First-principles data

DFT-r2SCAN predicts that the W/Si/W sandwich with bcc (110) leads and an Si coverage of 12.3 atoms/nm² (layers listed bottom to top, close-packed directions aligned) (remark: an idealized interface) has a mean Bader charge of the interlayer's Si atoms of -0.33 e and a shortest Si-W distance of 2.52 Å.
DFT-r2SCAN gives the fcc Rh(111)/Si (7.1 atoms/nm²)/fcc Rh(111) interface (aligned leads with parallel close-packed rows, layers given bottom to top) (remark: an idealized interface) a mean Bader charge of the interlayer's Si atoms of 0.85 e and a shortest Si-Rh distance of 2.44 Å.
DFT-r2SCAN gives the fcc Cu(111) / 7.5 Si atoms per nm² / fcc Cu(111) junction (listed from the bottom up, close-packed rows parallel, the two leads twinned) (remark: an idealized interface; a lower structure may exist) a mean Bader charge of the interlayer's Si atoms of 0.08 e and a shortest Si-Cu distance of 2.47 Å.
DFT-r2SCAN predicts that the fcc Ir(111)/Si (6.9 atoms/nm²)/fcc Ir(111) interface (aligned leads with parallel close-packed rows, layers given bottom to top) (remark: an idealized interface) has a mean Bader charge of the interlayer's Si atoms of 1.29 e and a shortest Si-Ir distance of 2.44 Å.